Calculated properties

According to DFT-PBEsol, a neutral Al-on-Yb antisite (20-fold site) in YbCuAl2 [C2/m] (36-atom cell) (remark: doubtful: the average over energy may be far from the value at the Fermi level itself, and can even change the other way) has a density of states within about 0.4 eV of the Fermi level of 2.270 states/eV per atom.

According to DFT (LDA), P substituting for O (next to 1 Cu) in Ba2CuO3 [Immm] (1 in 15) has a density of states within about 0.4 eV of the Fermi level of 0.243 states/eV per atom.